Calculated properties

One HCl molecule in GeS₂ glass (bottleneck geometry for a single cell: centre to nearest atom of the empty glass 2.34 Å, shortest guest–glass separation H···S 2.69 Å) was studied in r2SCAN+rVV10 (remark: not checked against measurements; a learned potential made the glass; for the intact gas, which may also react with the glass; the top is approximate, as no saddle converged), where its barrier to permeation (highest point of the easiest path through the glass, relative to the free gas) equals 0.40 eV, its barrier to diffusion (highest point of the easiest path through the glass, relative to the lowest site) equals 0.85 eV and its zero-point correction to the barrier to permeation equals 0.04 eV. One N2 molecule in amorphous SiOₓ with x = 1.5 (modelled as Si44O66) (at one cell's bottleneck, in a ring of 7 Si and 7 O atoms, centred 2.27 Å from the nearest atom of the undisturbed glass, closest contact N to O 2.54 Å) was studied in r2SCAN+rVV10 (remark: not checked against measurements; the glass is a bond-switching model; the top is approximate, as no saddle converged), where its barrier to permeation (highest point of the easiest path through the glass, relative to the free gas) equals 0.94 eV and its zero-point correction to the barrier to permeation equals 0.05 eV. One Kr atom in amorphous TiSi2O6 (at one cell's bottleneck, in a ring of 2 Ti, 4 Si and 6 O atoms, centred 1.86 Å from the nearest atom of the undisturbed glass, closest contact Kr to O 2.73 Å) was studied in rev-vdW-DF2 on r2SCAN+rVV10 geometries (remark: not checked against measurements; a learned potential made the glass), where its barrier to permeation (highest point of the easiest path through the glass, relative to the free gas) equals 2.00 eV and its barrier to diffusion (highest point of the easiest path through the glass, relative to the lowest site) equals 2.21 eV. Within PBE0-D3(BJ) on r2SCAN+rVV10 geometries, one Ar atom in amorphous MgSiO3 (at one cell's bottleneck, in a ring of 3 Mg, 3 Si and 6 O atoms, centred 2.03 Å from the nearest atom of the undisturbed glass, closest contact Ar to O 2.45 Å) (remark: not checked against measurements; a learned potential made the glass; bonds of the glass change; one of the path's saddles is unconfirmed, so the barrier may be too low; a lower path may be missing) is found to have a barrier to permeation (highest point of the easiest path through the glass, relative to the free gas) of 3.16 eV and a barrier to diffusion (highest point of the easiest path through the glass, relative to the lowest site) of 2.75 eV. Within r2SCAN on r2SCAN+rVV10 geometries, one N2 molecule in Na₂Si₂O₅ glass (bottleneck geometry for a single cell: centre to nearest atom of the empty glass 0.74 Å, shortest guest–glass separation N···Na 2.34 Å) (remark: not checked against measurements; a learned potential made the glass; bonds of the glass change; what the saddle joins is unconfirmed; the barrier is only a lower bound for its path; one of the path's saddles is unconfirmed, so the barrier may be too low; a lower path may be missing) is found to have a barrier to permeation (highest point of the easiest path through the glass, relative to the free gas) of 1.40 eV and a barrier to diffusion (highest point of the easiest path through the glass, relative to the lowest site) of 1.24 eV. Within r2SCAN+rVV10, one NH3 molecule in carbon-bridged OSG (SiCOH) with bridging CH₂:O = 1:3 (model Si₃₂C₁₆O₄₈H₃₂) (at one cell's bottleneck, in a ring of 10 Si, 3 C and 7 O atoms, centred 2.07 Å from the nearest atom of the undisturbed glass, closest contact H to O 1.94 Å) (remark: not checked against measurements; the glass is a bond-switching model) is found to have a barrier to permeation (highest point of the easiest path through the glass, relative to the free gas) of 0.27 eV, a barrier to diffusion (highest point of the easiest path through the glass, relative to the lowest site) of 0.75 eV and a zero-point correction to the barrier to permeation of 0.09 eV. Within PBE0-D3(BJ) on r2SCAN+rVV10 geometries, one triplet O2 molecule in Y₂Si₂O₇ glass (at one cell's bottleneck, in a ring of 2 Y, 4 Si and 6 O atoms, centred 1.34 Å from the nearest atom of the undisturbed glass, closest contact O to O 2.39 Å) (remark: not checked against measurements; a learned potential made the glass; bonds of the glass change; the search can miss sites where the gas takes an electron or reacts; a lower path may be missing) is found to have a barrier to permeation (highest point of the easiest path through the glass, relative to the free gas) of 2.64 eV and a barrier to diffusion (highest point of the easiest path through the glass, relative to the lowest site) of 2.21 eV. One Ne atom in ZnSnO₃ glass (at one cell's bottleneck, in a ring of 4 Sn, 1 Zn and 5 O atoms, centred 1.63 Å from the nearest atom of the undisturbed glass, closest contact Ne to O 2.20 Å) was studied in r2SCAN+rVV10 (remark: not checked against measurements; a learned potential made the glass; the energy may include a settling of the glass), where its barrier to permeation (highest point of the easiest path through the glass, relative to the free gas) equals 2.10 eV and its zero-point correction to the barrier to permeation equals 0.04 eV. One Ar atom in LaAlO₃ glass (at one cell's bottleneck, in a ring of 1 Al, 3 La and 4 O atoms, centred 1.14 Å from the nearest atom of the undisturbed glass, closest contact Ar to O 2.52 Å) was studied in PBE0-D3(BJ) on r2SCAN+rVV10 geometries (remark: not checked against measurements; a learned potential made the glass; bonds of the glass change), where its barrier to permeation (highest point of the easiest path through the glass, relative to the free gas) equals 3.53 eV and its barrier to diffusion (highest point of the easiest path through the glass, relative to the lowest site) equals 2.44 eV. Within PBE0-D3(BJ) on r2SCAN+rVV10 geometries, one Ne atom in La₂Si₂O₇ glass (remark: not checked against measurements; a learned potential made the glass; in some cells the energy may include a settling of the glass, or the top is approximate, as no saddle converged, or the gas only turns or shifts at the saddle) is found to have a barrier to permeation (highest point of the easiest path through the glass, relative to the free gas, median over 5 cells) of 1.54 eV. One N2 molecule in Hf₂Si₂O₅N₂ glass (bottleneck geometry for a single cell: centre to nearest atom of the empty glass 1.81 Å, shortest guest–glass separation N···Hf 2.11 Å) was studied in PBE0-D3(BJ) on r2SCAN+rVV10 geometries (remark: not checked against measurements; a learned potential made the glass; bonds of the glass change; for the intact gas, which may also react with the glass), where its barrier to permeation (highest point of the easiest path through the glass, relative to the free gas) equals 4.12 eV and its barrier to diffusion (highest point of the easiest path through the glass, relative to the lowest site) equals 3.13 eV. Within r2SCAN on r2SCAN+rVV10 geometries, one Ar atom in WO₃ glass (remark: not checked against measurements; a learned potential made the glass; its cells are open ones, with large voids; in some cells one of the path's saddles is unconfirmed, so the barrier may be too low, or a lower path may be missing, or the top is approximate, as no saddle converged) is found to have a barrier to permeation (highest point of the easiest path through the glass, relative to the free gas, median over 3 cells) of 0.04 eV. One Ar atom in amorphous Y2O3 (at one cell's bottleneck, centred 1.71 Å from the nearest atom of the undisturbed glass, closest contact Ar to O 2.61 Å) was studied in PBE0-D3(BJ) on r2SCAN+rVV10 geometries (remark: not checked against measurements; a learned potential made the glass; bonds of the glass change; a lower path may be missing), where its barrier to permeation (highest point of the easiest path through the glass, relative to the free gas) equals 4.16 eV and its barrier to diffusion (highest point of the easiest path through the glass, relative to the lowest site) equals 2.98 eV. One He atom in Sc₂O₃ glass (at one cell's bottleneck, in a ring of 3 Sc and 3 O atoms, centred 1.82 Å from the nearest atom of the undisturbed glass, closest contact He to O 2.01 Å) was studied in r2SCAN+rVV10 (remark: not checked against measurements; a learned potential made the glass), where its barrier to permeation (highest point of the easiest path through the glass, relative to the free gas) equals 1.69 eV, its barrier to diffusion (highest point of the easiest path through the glass, relative to the lowest site) equals 1.07 eV and its zero-point correction to the barrier to permeation equals 0.09 eV. Within r2SCAN on r2SCAN+rVV10 geometries, one Kr atom in MgAl₂O₄ glass (bottleneck geometry for a single cell: centre to nearest atom of the empty glass 0.8 Å, shortest guest–glass separation Kr···Al 2.43 Å) (remark: not checked against measurements; a learned potential made the glass; bonds of the glass change; a lower path may be missing) is found to have a barrier to permeation (highest point of the easiest path through the glass, relative to the free gas) of 6.15 eV and a barrier to diffusion (highest point of the easiest path through the glass, relative to the lowest site) of 3.06 eV.